[DFT-PBEsol] hexagonal PdNi7 in P-6m2: net magnetization = 0.60 μB per atom
[DFT (LDA)] trigonal BaFeRhO6 in P312: net magnetization = 0.13 μB per atom
[TM] cubic manganese aluminum in Pm-3m, uniaxial strain ∥ [111]: -1.5%: net magnetization = 0.95 μB per atom
[r2SCAN+rVV10] monoclinic MoTlOCl4 in C2, uniaxial strain ∥ [001]: +3%: net magnetization = 0.14 μB per atom
[DFT-PBEsol] rutile VO2 in P42/mnm, +0.75% shear strain between [110] and [001]: net magnetization = 0.33 μB per atom
[DFT-PBEsol] orthorhombic VMnCoPd in Pmmm, in the unit cell of VMnCoNi (remark: doubtful): net magnetization = 0.30 μB per atom
[AM05] hexagonal CoNiAg2 in P-6m2: net magnetization = 0.50 μB per atom
[DFT (r2SCAN)] KNi4O5F in Cmmm: net magnetization = 0.45 μB per atom
[MS0] trigonal RaMnSeO6 in P312, pressure: 6 GPa: net magnetization = 0.33 μB per atom
[DFT (r2SCAN)] orthorhombic Ni2Co5Cu in Cmmm: net magnetization = 1.32 μB per atom
[hybrid DFT (HSE06)] PtNiF2 in R-3m, +3.6% biaxial strain in the (0001) plane: net magnetization = 0.57 μB per atom
[B3PW91] monoclinic CoFCl in P21/m, up-up-down-down antiferromagnetic order: net magnetization = 0.00 μB per atom